Simulation summary

formula; system; functional; remark; ¹⁰³Rh isotropic hyperfine parameter a [MHz]; anisotropic ¹⁰³Rh hyperfine constant b (A∥ = a + 2b) [MHz]
α-aluminium oxide; Rh-on-Al substitution, charge +2, spin 1, about C1 symmetry, nucleus: Rh with 6 O at 1.84 to 1.98 Å, part of the defect and with the most spin; PBEsol on HSE06 geometries; "transition-metal guests' couplings missed their lab check; the orbital term is left out, and may be large"; 22.3; -9.13